formula; symmetry; method; magnetization M [μB/atom]
YNiAl4Si2; R-3m; PBE; 0.00
tetragonal NaPdIn; P4/nmm; r²SCAN; 0.00